ordered Ta1.5Nb0.5W in Cmm2, No. 35 by DFT (PBEsol) → bulk modulus 233 GPa
α-quartz germanium(IV) oxide, +3% equibiaxial strain in (0001), other strain components zero by rigid-ion Morse (force field) (remark: doubtful) → energy relative to the unstrained cell 7.622 meV/atom, mean in-plane stress, positive in tension 3.796 GPa
molybdenum silicide (Mo2Si) in I4/mcm, No. 140 by DFT (LDA) (remark: without LO-TO splitting) → top optical phonon 486 cm⁻¹
F1 Na2 O2 Rh1 in P-3m1, No. 164 by PET-OMat-S (machine-learned potential) → volume 11.6 Å³ per atom
Au-Ag-Zn compound Au2AgZn in P4/mmm, No. 123, at 12 GPa by AM05 → volume 14.9 Å³ per atom
Br1 Cl1 H2 O2 Pb1 Sr1 in Cm, No. 8 by DFT (PBEsol) (remark: without LO-TO splitting) → top optical phonon 3615 cm⁻¹
Li2 Ra1 Se4 Si1 in I-42m, No. 121 by DFT (r2SCAN) → lowest optical phonon at the zone centre (negative if imaginary) 57.26 cm⁻¹, mean electronic relative permittivity 4.749, long-wavelength refractive index (mean over directions) 2.179, birefringence (extraordinary less ordinary index) 0.010
nickel sulphide in F-43m, No. 216 by DFT (PBEsol) → density of states within about 0.2 eV of the Fermi level 0.956 states/eV per atom, mean Fermi velocity 5.316 10⁵ m/s, shear modulus (Hill average) 18.91 GPa, Young's modulus (Hill average) 54.00 GPa, energy relative to the R3m structure 70.58 meV/atom, Poisson's ratio (Hill average) 0.428